{"compound": "MgCa3Te4", "space_group": "#123", "system": "(111) facet, CaTe-terminated, with CaTe and MgTe beneath, from the bulk band edges", "method": "HSE06", "electron affinity [eV]": 2.78}
{"compound": "Sr2CuP2O8", "space_group": "#12", "method": "r²SCAN", "volume [Å³/atom]": 14.2}
{"compound": "Sr2H3I", "space_group": "P-3m1", "system": "(0001) surface, ending in half a plane of I over Sr", "method": "r²SCAN", "surface energy [J/m2]": 0.40}
{"compound": "ordered Hg0.125Cd0.875Te", "space_group": "#216", "system": "antisite tellurium on the mercury sublattice (TeHg)", "method": "r²SCAN+rVV10 with HSE06 band edges", "remark": "further charges may be stable", "unpaired electrons (charge +2)": 0.00, "unpaired electrons (charge +1)": 1, "unpaired electrons (charge 0)": 0.00}
{"compound": "polar orthorhombic HfO2", "system": "interstitial nickel diffusion, +2 charge state, unpaired electrons: 2", "method": "RPA+ on HSE06's orbitals", "remark": "this method missed its lab check", "migration barrier (along [0 0 1]) [eV]": 2.34}
{"compound": "stannite Cu2HgSiTe4", "space_group": "I-42m", "system": "Mg on Cu's site, in the growth that favours it most", "method": "r²SCAN+rVV10 with HSE06 band edges", "formation energy with Fermi level in mid gap [eV]": 0.64}
{"compound": "SnSr4O6", "space_group": "#167", "system": "(10-11) facet, O-terminated, with 2 Sr beneath and, on the other side, Sr-terminated, with O beneath", "method": "r²SCAN", "mean surface energy [J/m²]": 1.06, "filled surface states above valence top [eV]": 0.31, "empty surface states below conduction bottom [eV]": 0.68, "mean tensile surface stress averaged over directions [N/m]": 0.9}
{"compound": "GaAs", "system": "hydrogen–sulfur complex (H_i–S_As)", "method": "HSE06", "binding energy (positive if they attract) (Fermi level at the valence band's top) [eV]": -0.36, "binding energy (positive if they attract) (Fermi level at mid-gap) [eV]": 0.36, "binding energy (positive if they attract) (Fermi level at the conduction band's bottom) [eV]": 0.83, "binding energy (positive if they attract) (between neutral defects) [eV]": 1.71}
{"compound": "Pt7MgGe2", "space_group": "#139", "system": "(116) facet, terminated by 2 Pt, with Ge beneath", "method": "r²SCAN", "work function [eV]": 5.13}
{"compound": "Co5Ta4As5", "space_group": "#82", "system": "phosphorus substituting for arsenic (PAs), Wyckoff position 8g (0.09, 0.21, 0.75)", "method": "HSE06", "transition level above valence band (+1/0) [eV]": 1.01, "transition level below conduction band (+1/0) [eV]": 0.87}
{"compound": "SrS2C2N2", "space_group": "#15", "system": "chlorine substituting for sulfur (ClS), chemical potentials set by the host's decomposition products", "method": "r²SCAN with HSE06 band edges", "formation energy with Fermi level at valence band top (charge +1) [eV]": 1.21, "formation energy with Fermi level at valence band top (charge 0) [eV]": 3.12, "formation energy with Fermi level at valence band top (charge -1) [eV]": 4.30}
{"compound": "Ba4La3F17", "space_group": "P1", "system": "Ba vacancy, site 1a at 0.04 0.63 0.79", "method": "r²SCAN with HSE06 band edges", "remark": "further charges may be stable", "emission width at 300 K (electron capture at charge -1) [eV]": 0.99}